Calculated properties

| formula | space group | theory | result | observed |
|---|---|---|---|---|
| monoclinic Ga₂O₃ | - | r²SCAN | density 5.93 g/cm³; energy above competing phases -335 meV/atom; cohesive energy 4.93 eV/atom | density 5.88 g/cm³ (β, X-ray density), cohesive energy 4.9031 eV per atom (β, monoclinic, 0 K) |
| ordered In₀.₅Al₀.₅N | Pna2₁ | r²SCAN | density 5.54 g/cm³; energy above competing phases 14 meV/atom; cohesive energy 4.74 eV/atom | - |
| Sc₅HfN₆ | C2/m | r²SCAN | density 5.93 g/cm³; energy above competing phases -12 meV/atom; cohesive energy 6.80 eV/atom; states at Fermi level 0.13 per eV per atom | - |
| ScFeAl | Amm2 | r²SCAN | density 4.36 g/cm³; energy above competing phases 1 meV/atom; cohesive energy 4.46 eV/atom; states at Fermi level 0.40 per eV per atom | - |
| Sn(SeO₃)₂ | P2₁/c | r2SCAN+rVV10 | density 4.71 g/cm³; energy above competing phases -33 meV/atom; cohesive energy 4.07 eV/atom | density 4.68 g/cm³ (β, monoclinic, single crystal, calculated from X-ray cell) |
| MgMn₂O₄ | I4₁/amd | revTPSS | density 4.30 g/cm³ | - |
| MgCdZn₂S₄ | I4̄ | r²SCAN | density 3.79 g/cm³; energy above competing phases 17 meV/atom; cohesive energy 3.29 eV/atom | - |
| La2Ni4ZnGe3 | P4mm | r²SCAN | density 7.62 g/cm³; energy above competing phases 45 meV/atom; cohesive energy 4.55 eV/atom; states at Fermi level 0.75 per eV per atom | - |
| NaUN2 | R-3m | r²SCAN | density 7.95 g/cm³; energy above competing phases -105 meV/atom; cohesive energy 5.30 eV/atom | - |
| LaTiN₂ | Pmmn | r²SCAN | density 6.37 g/cm³; energy above competing phases 22 meV/atom; cohesive energy 6.26 eV/atom; states at Fermi level 0.39 per eV per atom | - |
| ZrNiAl | P6̄2m | r²SCAN | density 6.18 g/cm³; energy above competing phases -60 meV/atom; cohesive energy 5.32 eV/atom; states at Fermi level 0.35 per eV per atom | - |
| Pd₃Pt₄Al | I4/mmm | r²SCAN | density 15.76 g/cm³; energy above competing phases 4 meV/atom; cohesive energy 5.21 eV/atom; states at Fermi level 1.06 per eV per atom | - |
| MnCo₂Ga₈ | Cmmm | r²SCAN | density 6.81 g/cm³; energy above competing phases 38 meV/atom; cohesive energy 3.37 eV/atom; states at Fermi level 0.34 per eV per atom | - |
| AlOF | Pnma | r²SCAN | density 3.41 g/cm³; energy above competing phases 75 meV/atom; cohesive energy 5.92 eV/atom | - |
| Ca₄OSe₃ | Pmn2₁ | r²SCAN | density 3.08 g/cm³; energy above competing phases 222 meV/atom; cohesive energy 4.67 eV/atom | - |
| ZrIrGe | Pnma | r²SCAN | density 11.75 g/cm³; energy above competing phases -96 meV/atom; cohesive energy 6.53 eV/atom; states at Fermi level 0.58 per eV per atom | - |
| Ti₂CuGa | Fm3̄m | r²SCAN | density 6.39 g/cm³; energy above competing phases 60 meV/atom; cohesive energy 4.34 eV/atom; states at Fermi level 0.23 per eV per atom | - |
| Mg₂ZnS₃ | Cmc2₁ | r2SCAN+rVV10 | density 2.71 g/cm³; energy above competing phases 44 meV/atom; cohesive energy 3.84 eV/atom | - |
| Hf₄C₃N | R3̄m | r²SCAN | density 12.89 g/cm³; energy above competing phases 8 meV/atom; cohesive energy 7.98 eV/atom; states at Fermi level 0.14 per eV per atom | - |
| ScTi4N5 | C2/m | r²SCAN | density 5.19 g/cm³; energy above competing phases 6 meV/atom; cohesive energy 6.66 eV/atom; states at Fermi level 0.35 per eV per atom | - |
| Sr2Cr3As2O2 | I4/mmm | r²SCAN | density 5.57 g/cm³; energy above competing phases -28 meV/atom; cohesive energy 4.39 eV/atom; states at Fermi level 0.37 per eV per atom | - |
| Sc₄O₄Se₃ | Amm2 | r²SCAN | density 4.75 g/cm³; energy above competing phases 49 meV/atom; cohesive energy 6.07 eV/atom | - |
| Ti₃V₂Ge₃ | P6₃/mcm | r²SCAN | density 6.35 g/cm³; energy above competing phases -29 meV/atom; cohesive energy 5.06 eV/atom; states at Fermi level 0.43 per eV per atom | - |
| Ti₈ON₇ | Fm3̄m | r²SCAN | density 5.41 g/cm³; energy above competing phases 2 meV/atom; cohesive energy 6.66 eV/atom; states at Fermi level 0.39 per eV per atom | - |